* distorted cubic TaN(100) without adsorbates, surface Ta atom (bonded to 3 N, and to 2 O of the adsorbate; 0.2 Å above the adsorbate-free surface's top heavy atom) beside reacted O3 (split into 3 × O (on Ta)), surface concentration Γ = 0.65 nm⁻²: r2SCAN+rVV10 (remark: the thin slab distorts; the surface is metastable, as it has a lower form; other products may be lower) smallest bonded Ta–N distance 1.98 angstrom, longest Ta–N bond length 2.38 angstrom, length of the shortest tantalum–oxygen bond to the adsorbate 1.97 angstrom, longest surface–adsorbate Ta–O bond 1.98 angstrom